CdZnTe2 [P-4m2], +2% uniaxial strain along [110] by GGA-PBEsol → onset of strong absorption (10 per μm) 2.157 eV, reflectance at 589 nm 33.14 %, refractive index at 589 nm 3.664, extinction coefficient at 589 nm 0.411, refractive index at 193 nm 1.160, extinction coefficient at 193 nm 2.280
CaReF₆ [R3̄, No. 148], -2.4% uniaxial strain along [0001] by HSE (remark: doubtful: the cell may not be fully relaxed) → onset of strong absorption (10 per μm) 8.146 eV, reflectance at 589 nm 3.040 %, refractive index at 589 nm 1.422, refractive index at 193 nm 1.538, extinction coefficient at 193 nm 0.017
RbIF₆ [R3̄m, No. 166] by revM11 → onset of strong absorption (10 per μm) 10.46 eV, reflectance at 589 nm 3.262 %, refractive index at 589 nm 1.441, extinction coefficient at 589 nm 0.000, refractive index at 193 nm 1.517, extinction coefficient at 193 nm 0.000
AgNCO [Pm, No. 6] by r²SCAN+rVV10 → onset of strong absorption (10 per μm) 2.999 eV, reflectance at 589 nm 18.91 %, refractive index at 589 nm 2.538, extinction coefficient at 589 nm 0.041, refractive index at 193 nm 1.634, extinction coefficient at 193 nm 1.729
Xe [Fmmm, No. 69] by r²SCAN+D3(BJ) → onset of strong absorption (10 per μm) 7.625 eV, reflectance at 589 nm 4.043 %, refractive index at 589 nm 1.503, extinction coefficient at 589 nm 0.000, refractive index at 193 nm 1.733, extinction coefficient at 193 nm 0.000; vs measured: Xe (solid, Fm-3m): refractive index 1.485 (at 589 nm, 80 K)
HfPtS₃Te [P3m1, No. 156] by HSE12s → onset of strong absorption (10 per μm) 1.843 eV, reflectance at 589 nm 42.54 %, refractive index at 589 nm 4.204, extinction coefficient at 589 nm 1.477, refractive index at 193 nm 2.708, extinction coefficient at 193 nm 1.722
α-TeO₂ [P4₁2₁2, No. 92] by GGA-PBEsol → onset of strong absorption (10 per μm) 3.050 eV, reflectance at 589 nm 22.34 %, refractive index at 589 nm 2.793, extinction coefficient at 589 nm 0.000, refractive index at 193 nm 2.055, extinction coefficient at 193 nm 1.546; vs measured: refractive index 2.26 (at 633 nm)
LaCuSe₂ [P6₃/mmc, No. 194] by HSE → onset of strong absorption (10 per μm) 3.631 eV, reflectance at 589 nm 15.76 %, refractive index at 589 nm 2.317, extinction coefficient at 589 nm 0.000, refractive index at 193 nm 2.003, extinction coefficient at 193 nm 1.468
KBaHgSb [P4₂/mmc, No. 131] by HSE → onset of strong absorption (10 per μm) 1.382 eV, reflectance at 589 nm 46.99 %, refractive index at 589 nm 3.711, refractive index at 193 nm 1.324, extinction coefficient at 193 nm 1.338
Sb₂S₃ [P2₁/m, No. 11] by HSE06+D3 → onset of strong absorption (10 per μm) 2.070 eV, reflectance at 589 nm 41.37 %, refractive index at 589 nm 4.542, extinction coefficient at 589 nm 0.523, refractive index at 193 nm 1.540, extinction coefficient at 193 nm 2.004; vs measured: Sb2S3 (Pnma): refractive index 3.308 (at 1550 nm, crystalline state, ellipsometry)
Cu₂AlBS₄ [Aem2, No. 39] by DSH → onset of strong absorption (10 per μm) 3.692 eV, reflectance at 589 nm 20.71 %, refractive index at 589 nm 2.670, extinction coefficient at 589 nm 0.000, refractive index at 193 nm 2.451, extinction coefficient at 193 nm 1.260
chalcopyrite AgAlSe2 [I-42d], +1.6% uniaxial strain along [110] by GGA-PBEsol → onset of strong absorption (10 per μm) 2.653 eV, reflectance at 589 nm 26.24 %, refractive index at 589 nm 3.083, extinction coefficient at 589 nm 0.220, refractive index at 193 nm 2.015, extinction coefficient at 193 nm 2.047; vs measured: unstrained AgAlSe2 (chalcopyrite, I-42d): refractive index 2.47